Calculated properties

At the mBEEF level, AsIn6N4P (P3m1) shows an energy of formation of 0.1 eV/atom. According to PET-MAD-S 1.6 (machine-learned potential), HgMg3S6Zn2 (P1) (P1 order with 47% unlike pairs) has an energy of formation of -1.2 eV/atom. At the PET-OMAD-S+D3(BJ) (machine-learned potential) level, BiSeBr (P63mc) shows an energy of formation of -0.7 eV/atom. According to r2SCAN, Hf2TiSiO8 (P2/m) has an energy of formation of -3.4 eV/atom. According to r2SCAN+SOC, Si4W3 (I4/mmm) has an energy of formation of -0.2 eV/atom. According to PBEsol+D3(BJ), As3Be2PSi2 (C2) (remark: doubtful: it includes the strain energy of another functional's geometry) has an energy of formation of -0.2 eV/atom. At the LDA level, AlMgNO (Pmc21) (remark: doubtful: it includes the strain energy of another functional's geometry) shows an energy of formation of -2.4 eV/atom. According to optB86b-vdW, AgHgLa2 (Fm-3m) has an energy of formation of -0.4 eV/atom. According to HSE06, Ga2Ge2Te5 (P-3m1) (remark: doubtful: it includes the strain energy of another functional's geometry) has an energy of formation of -0.1 eV/atom. At the HSE06 level, AgAuCuSn2 (P3m1) shows an energy of formation of 0.1 eV/atom. At the PET-OMAD-S+D3(BJ) (machine-learned potential) level, GaIn2P3 (P-4m2) shows an energy of formation of -0.2 eV/atom. According to rev-vdW-DF2, PtSnMoTe6 (P3m1) has an energy of formation of -0.1 eV/atom. At the PET-OMat-S (machine-learned potential) level, Mo3Se2SnTe6 (P3m1) (remark: doubtful: it includes the strain energy of another functional's geometry) shows an energy of formation of -0.2 eV/atom. At the SevenNet-l3i5 (machine-learned potential) level, CaO4Te (I41/a) shows an energy of formation of -1.7 eV/atom. According to r2SCAN+rVV10, HfNbPt2S8 (C2/m) has an energy of formation of -1.0 eV/atom. According to MACE-MPA-0 (machine-learned potential), Ir2RuTi (P4/mmm) has an energy of formation of -0.6 eV/atom. According to AM05, Ag4Co2NbTa (P-4m2) has an energy of formation of 0.3 eV/atom. According to SevenNet-l3i5 (machine-learned potential), Cl2Sn (P-3m1) (remark: doubtful: it includes the strain energy of another functional's geometry) has an energy of formation of -1.0 eV/atom. Experimentally, Cl2Sn (phase not stated) has a formation enthalpy of -325.1 kJ/mol (298 K, marked uncertain). At the r2SCAN level, Cd2HgS2Te (P3m1) shows an energy of formation of -0.5 eV/atom. According to PBEsol, CuK2Li2PdS4 (Cm) has an energy of formation of -0.8 eV/atom. According to PET-MAD-S 1.6 (machine-learned potential), Hf3TaAl2C2 (P-3m1) has an energy of formation of -0.7 eV/atom. At the LDA level, Ge5Se7 (C2/m) (remark: doubtful: it includes the strain energy of another functional's geometry) shows an energy of formation of -0.2 eV/atom. At the PBEsol level, Cu3F3O3Te (R3) shows an energy of formation of -1.0 eV/atom. According to PBEsol, Ge5Se3Te2 (R-3m) has an energy of formation of -0.2 eV/atom.